Simulation summary

Within WC, Zr2Zn3Ga3 [Pmmm] is found to have a DOS near E_F (about ±0.4 eV) of 0.260 states/eV per atom.
Within r2SCAN+SOC, Cd_Pd in La2Ir3PdAl4 [P-4m2] (site fraction 1/4) is found to have a DOS near E_F (about ±0.4 eV) of 0.631 states/eV per atom.
Within HSE06, the MgSc2SnO6 (10-10) surface [P-3m1] (slab thickness = 5.8 Å) is found to have an electron affinity (EA) of 3.47 eV.
Within PBEsol+D3(BJ), a sheet of HgI2 [I41/amd] (1 layer) is found to have an IP of 6.39 eV.
Within PBEsol, CuNbO3 [R-3] (remark: doubtful) is found to have a directionally averaged hole effective mass (harmonic mean) of 3.882 m_e.
SrCuCrAs2 [I-4m2] was studied in PBEsol, where its magnetic moment per atom equals 0.59 μB/atom.
Cr2RhN [P-6m2] was studied in rev-vdW-DF2, where its DOS near E_F (about ±0.4 eV) equals 0.909 states/eV per atom.
Neutral V_S (site 5 of 6) in ordered SnS1.5Te0.5 [P3m1] (48-atom simulation cell) was studied in rev-vdW-DF2, where its DOS near E_F (about ±0.4 eV) equals 0.236 states/eV per atom.
Pb3Sn3S4Se2 [P3m1] was studied in r2SCAN, where its unit cell dimension a equals 4.207 angstrom and its unit-cell edge length c equals 20.91 angstrom.
Mo_Si in C40 CrSi2 (site fraction 1/18) was studied in HSE06 (remark: doubtful: it includes the strain energy of another functional's geometry), where its substitutional energy equals 3.31 eV.
Within r2SCAN, N_O (site 3 of 6) in alpha-CuI2O6 (site fraction 1/24) is found to have a computed largest eigenvalue gap in the neighborhood of the Fermi level of 1.208 eV and a computed energy gap between occupied and unoccupied states of 0.986 eV.
A sheet of In3Ga3STe5 [Cm] (1 layer) was studied in HSE06+D3(BJ) (remark: doubtful), where its electron affinity (EA) equals 3.72 eV.
Within SevenNet-l3i5 (machine-learned potential), A15 Mo3Ge [Pm-3n] is found to have an E_form of -0.20 eV per atom. Experimentally, it has a formation enthalpy of -21 kJ/mol, or -0.0544 eV/atom.
Sc3ZrO [Cm] was studied in PBEsol, where its DOS near E_F (about ±0.4 eV) equals 1.076 states/eV per atom, its arithmetic mean of the Voigt and Reuss shear moduli equals 48.52 GPa, its Hill-averaged Young's modulus equals 123.5 GPa, its Hill-averaged Poisson ratio equals 0.273, its polycrystalline longitudinal sound velocity equals 5.968 km s⁻¹ and its isotropic aggregate V_S equals 3.337 km s⁻¹.
Within PBEsol, the (10-10) surface of SrPt2Ge [P63/mmc] (11.3 Å film) is found to have a work function of 3.95 eV.
Within r2SCAN+D3(BJ)-ATM+SOC, the SrPdP (11-20) surface [P-6m2] (slab thickness = 6.1 Å) is found to have a DOS near E_F (about ±0.2 eV) of 0.998 states/eV per atom.